First-principles data

silicon on the carbon site near the interface of SiO2 with the polar faces of 4H-SiC (model 3), Si-coordinated site (CN = 4) in 4H-SiC, d = 0.7 Å from interface 1, (0001) Si face in contact with SiO2
functional: HSE06
remark: one site in one model
total spin moment in charge state +1: 1 μ_B
nearest-neighbor distance of the Si atom, to Si, charge state +1: 2.205 Å
Q(Si) from IAO analysis, charge state +1: -0.18 e
max. Hirshfeld spin per atom (Si, q = +1): 0.21 μ_B